Simulation summary

wurtzite GaN (P63mc), Sc on Ga's site next to a vacancy of Ga, net spin 1 μB at charge -2 and 0 μB at charge -3; HISS (remark: such values missed their lab check); vertical transition energy for radiative electron capture, initial charge state -2 0.71 eV; vertical electron photoionization energy of the defect in charge state -3 2.16 eV; vertical luminescence energy for valence-band hole capture, initial defect charge -3 1.90 eV; vertical optical ionization energy, hole to the valence band, initial charge state -2 3.34 eV
bixbyite indium oxide, beryllium-on-indium substitution (BeIn), on In bonded to 6 O at 2.19 Å on average, magnetization 2 μB per cell at charge +1 and 1 μB per cell at charge 0; DD-r2SCAN (remark: the same atoms are lower as another defect; such values missed their lab check); vertical transition energy for radiative electron capture, initial charge state +1 0.87 eV; vertical electron photoionization energy of the defect in charge state 0 3.18 eV
4H-silicon carbide (P63mc), nickel-on-silicon substitution (NiSi), h configuration on the Si sublattice, M(q = +1) = 1 μ_B, M(q = 0) = 2 μ_B; DD-r2SCAN (remark: such values missed their lab check); vertical transition energy for radiative electron capture, initial charge state +1 2.69 eV; vertical electron photoionization energy of the defect in charge state 0 3.25 eV; vertical luminescence energy for valence-band hole capture, initial defect charge 0 0.25 eV; vertical optical ionization energy, hole to the valence band, initial charge state +1 0.81 eV
zinc-blende SiGe (F-43m), interstitial C, an ordered alloy, net spin 1 μB at charge +1 and 0 μB at charge 0; DFT-r2SCAN (remark: such energies were too low in their lab check); vertical transition energy for radiative electron capture, initial charge state +1 0.58 eV; vertical electron photoionization energy of the defect in charge state 0 0.75 eV; vertical optical ionization energy, hole to the valence band, initial charge state +1 0.20 eV
m-hafnium oxide, strontium-on-hafnium substitution (SrHf), μ_tot(q = +2) = 2 μB, μ_tot(q = +1) = 1 μB, q = +1 in a metastable atomic configuration; DFT-HSE06 (remark: such energies were too low in their lab check); vertical transition energy for radiative electron capture, initial charge state +2 3.72 eV
A-type lanthanum oxide, aluminum-on-lanthanum substitution (AlLa), overall spin moment 1 μB when the defect charge is +1, 0 μB when it is 0; HISS (remark: the host also self-traps holes; such values missed their lab check); vertical luminescence energy for valence-band hole capture, initial defect charge 0 0.10 eV; vertical optical ionization energy, hole to the valence band, initial charge state +1 2.53 eV
zinc-blende GaAs (F-43m), As on Ga's site, net spin 0 μB at charge +2 and 1 μB at charge +1; DFT-HSE06 (remark: such energies were too low in their lab check); vertical transition energy for radiative electron capture, initial charge state +2 0.69 eV; vertical electron photoionization energy of the defect in charge state +1 1.01 eV; vertical luminescence energy for valence-band hole capture, initial defect charge +1 0.34 eV; vertical optical ionization energy, hole to the valence band, initial charge state +2 0.65 eV
wurtzite AlN (P63mc), Ca on Al's site, net spin 2 μB at charge +1 and 1 μB at charge 0; DD-r2SCAN (remark: such values missed their lab check); vertical transition energy for radiative electron capture, initial charge state +1 4.79 eV; vertical electron photoionization energy of the defect in charge state 0 6.46 eV; vertical luminescence energy for valence-band hole capture, initial defect charge 0 0.18 eV; vertical optical ionization energy, hole to the valence band, initial charge state +1 1.86 eV
InGaZnO4 (P2/m), Se on O's site, with its cations ordered, on the O site with 2 Ga + 2 Zn neighbours at a mean 2.03 Å, net spin 1 μB at charge +3 and 0 μB at charge +2, in a metastable form at charge +3; DD-r2SCAN (remark: one charge is never the lowest (negative U); such values missed their lab check); vertical transition energy for radiative electron capture, initial charge state +3 2.28 eV; vertical optical ionization energy, hole to the valence band, initial charge state +3 1.80 eV
bixbyite yttrium oxide, oxygen vacancy (VO), overall spin moment 1 μB when the defect charge is +1, 0 μB when it is 0; DD-r2SCAN (remark: such values missed their lab check); vertical transition energy for radiative electron capture, initial charge state +1 1.08 eV; vertical electron photoionization energy of the defect in charge state 0 2.67 eV
ZnO (zinc oxide), palladium-on-zinc substitution (PdZn), overall spin moment 3 μB when the defect charge is +1, 2 μB when it is 0; HISS (remark: such values missed their lab check); vertical transition energy for radiative electron capture, initial charge state +1 1.17 eV; vertical electron photoionization energy of the defect in charge state 0 2.94 eV; vertical luminescence energy for valence-band hole capture, initial defect charge 0 0.52 eV; vertical optical ionization energy, hole to the valence band, initial charge state +1 2.29 eV
beta-silicon nitride, rhodium-on-silicon substitution (RhSi), overall spin moment 0 μB when the defect charge is -3, 1 μB when it is -4; DFT-HSE06 (remark: one charge is never the lowest (negative U); the spin is unsure; an unsure charge correction; such energies were too low in their lab check); vertical transition energy for radiative electron capture, initial charge state -3 0.16 eV; vertical electron photoionization energy of the defect in charge state -4 2.19 eV; vertical luminescence energy for valence-band hole capture, initial defect charge -4 3.58 eV; vertical optical ionization energy, hole to the valence band, initial charge state -3 5.61 eV